## crystalline W$_3$Ir on top of a-ZrO$_2$
r2SCAN with HSE06 band edges results
remark: a learned potential made the glass; doubtful
p-type barrier height: 3.838 eV

## Er$_2$O$_2$Se (0001) deposited on InVO$_4$ (010)
r2SCAN+rVV10 results
work of separation per unit area: 1.00 J m⁻²
shortest interatomic distance across the interface: 1.85 Å
interface dipole potential step ΔV: -1.43 eV

## Ga$_{0.125}$Al$_{0.875}$As/Ga$_{0.625}$Al$_{0.375}$As interface grown on AlAs(001)
HSE06 + SOC results
conduction band offset E$_c$(Ga0.625Al0.375As) − E$_c$(Ga0.125Al0.875As): 0.108 eV
valence band offset E$_v$(Ga0.125Al0.875As) − E$_v$(Ga0.625Al0.375As): -0.304 eV
calculated bandgap of Ga0.125Al0.875As: 1.983 eV
calculated bandgap of Ga0.625Al0.375As: 1.786 eV

## MoSe$_2$ (0001)/P (010) interface
r2SCAN+rVV10 with HSE06 band edges results
valence band offset E$_v$(MoSe$_2$) − E$_v$(P): -0.86 eV
conduction band offset E$_c$(MoSe$_2$) − E$_c$(P): 0.15 eV

## Im-3m Mo(110) on I-42d CuInTe2(110)
r2SCAN+rVV10 with HSE06 band edges results
remark: this method failed a lab check: a barrier's change between two metals on one substrate
n-type barrier height: -0.02 eV
p-type barrier height: 0.85 eV

## Ge substituting for Si at the NiSi(212)/Si(001) interface, 1.69 x 10^14 cm^-2
DFT (r2SCAN) results
remark: the contact is strongly strained; an idealized interface; this method failed its lab check
impurity energy at the interface relative to the Si interior: -0.05 eV
E$_{seg}$ (relative to bulk NiSi): -0.46 eV
partition energy in NiSi relative to Si: 0.41 eV

## Bi (0001)/BaO-terminated BaSnO$_3$ (001) interface
r2SCAN+rVV10 results
interfacial spacing d: 2.73 Å

## crystalline Ti$_3$Al on top of a-HfO$_2$, interfacial oxygen 2 nm⁻²
DFT (r2SCAN) results
remark: a learned potential made the glass; this method failed its lab check
effective work function (EWF): 3.738 eV

## Si (001) covered by Ru$_2$P
r2SCAN with HSE06 band edges results
remark: this method failed its lab check
n-type barrier height: 0.53 eV
p-type barrier height: 0.59 eV

## AlGaAs$_2$ (112) [zincblende (110)]/AlInAs$_2$ (100) [zincblende (110)] interface, lattice match 4
r2SCAN+rVV10 with dielectric-dependent hybrid r2SCAN band edges results
remark: not checked against measurements
valence band offset E$_v$(AlGaAs$_2$) − E$_v$(AlInAs$_2$): -0.15 eV
conduction band offset E$_c$(AlGaAs$_2$) − E$_c$(AlInAs$_2$): 0.11 eV

## Re (0001)/CaF$_2$ (111) interface
r2SCAN+rVV10 results
interfacial spacing d: 2.46 Å

## Ni$_3$Si on top of a-HfO$_2$
DFT (r2SCAN) results
remark: a learned potential made the glass; this method failed a lab check: effective work function on HfO₂
effective work function (EWF): 4.193 eV

## K$_2$S$_3$ (010) deposited on CaO$_2$ (001)
r2SCAN+rVV10 results
work of separation per unit area: 0.48 J m⁻²
shortest interatomic distance across the interface: 2.71 Å
interface dipole potential step ΔV: -0.97 eV

## PrCd (111) deposited on Nb$_2$O$_5$ (100)
r2SCAN+rVV10 results
shortest interatomic distance across the interface: 2.33 Å
interface dipole potential step ΔV: -2.30 eV

## FePt (001) deposited on ZnCr$_2$O$_4$ (100)
r2SCAN+rVV10 results
remark: this method failed a lab check: work of separation
work of separation per unit area: 3.39 J m⁻²

## Pm-3m FeCo(110) on Pnma Sb2S3(100)
r2SCAN+rVV10 results
shortest interatomic distance across the interface: 2.17 Å
interface dipole potential step ΔV: 0.32 eV